Compound; Symmetry; Case; Method; Remark; Defect formation enthalpy ΔHf [eV]
hexagonal Cr₂Rb₃Cl₉; P6₃/mmc, #194; neutral interstitial Cr (Crᵢ), 28-atom cell, from the pure elements; LDA; doubtful: it includes the strain energy of another functional's geometry; 0.87